Simulation summary

Cd4ZnSe5 (I-4) by hybrid DFT (HSE06) -> formation enthalpy -0.8 eV per atom
Ni6 Sc2 Si1 (C2/m, #12) by DFT (r2SCAN) -> formation enthalpy -0.5 eV per atom
Fe4 Li9 Na8 O16 (P1, #1) by r2SCAN+U -> formation enthalpy -1.8 eV per atom
TcAlGe (I4mm) by DFT (r2SCAN) -> formation enthalpy -0.5 eV per atom